YGaAl2 (P4/mmm, No. 123)
functional: r2SCAN+rVV10
DOS near EF (about ±0.4 eV): 0.311 states/eV per atom

Ti3Ir2NiInAl2 (Amm2, No. 38)
functional: HSE06 hybrid DFT
DOS near EF (about ±0.4 eV): 0.157 states/eV per atom